Computed values

| Formula | System | Functional | Remark | Activation energy E_a measured from the adsorbed state [eV] | ΔE‡ relative to separated reactants [eV] |
|---|---|---|---|---|---|
| (101)-oriented alpha-cristobalite SiO2 with a silanol number of 4.9 OH/nm2 (all single silanols) | reaction O-H* + Ge(OEt)4 → O-Ge(OEt)3* + EtOH (first ligand exchange), periodic cell with a 1.63 nm² cross section | r2SCAN+rVV10 | this method missed its lab check on barriers | 0.79 | -0.58 |